DFT results

When Zr2P2O [C2/m] (-3% biaxial strain in the (100) plane, other dimensions held) is calculated with HSE06, the D(E) averaged from about 0.2 eV below to about 0.2 eV above EF is 0.112 states/eV per atom, the E_strained − E_unstrained is 29.56 meV atom⁻¹ and the average in-plane normal stress (+ tensile, − compressive) is -9.042 GPa.